DFT results

formula; symmetry; case; functional; remark; result
As vacancy with 2 added H near the interface of Al2O3 on As-terminated GaAs(001); -; 0.7 Å inside the GaAs from interface 1, where its top As-terminated (001) surface meets Al2O3; DFT-HSE06; "one site in one model; shallow levels aren't counted"; "stable charge state at the VBM of GaAs 1 e; stable charge state for the Fermi level at the GaAs conduction band minimum -1 e"
Ir; Fm-3m; foreign W atom on the (111) crystal face, vicinal (332) face without reconstruction, 12.5 Å terraces separated by close-packed B ledges (triangular microfacets), one W solute per 8.1 Å of ledge, replacing an outermost-layer Ir atom at the foot of the ledge; DFT-PBEsol; -; W site moment, m(W) 0.0 Bohr magnetons
reaction N2H4* → 2 NH2* on Ru(0001) precovered with 1.3 dmpd per nm²; -; 1.59 nm² cell, dmpd: 2,4-dimethylpentadienyl; harmonic transition-state theory on r2SCAN+rVV10//rev-vdW-DF2; "the same calculation in rev-vdW-DF2 missed its lab check on clean surfaces' barriers; any barrier to entering the layer is left out"; log10(reaction probability per collision from the gas) at 300 °C, site blocking by the layer ignored 0.0
HfC; Fm-3m; boron interstitial, ground-state configuration, B adjacent to 3 C and 1 Hf, for B2H6 reacting to give dissolved B and free H2; RPBE on rescaled r2SCAN geometries; not checked against measurements; "dissolution energy neglecting zero-point vibrations 2.93 eV; E_sol incl. r2SCAN ZPE 2.63 eV"